Computed values

amorphous InGaZnO4 of low density (5.24 g/cm³), O atom (bonded to 1 In and 2 Ga at 1.81 to 2.23 Å), defect-free, quenched sample 3
functional: LAK on r²SCAN geometries
remark: such values missed their lab check; a learned potential made the glass
C_Q (e²qQ/h) of ¹⁷O: 4.84 MHz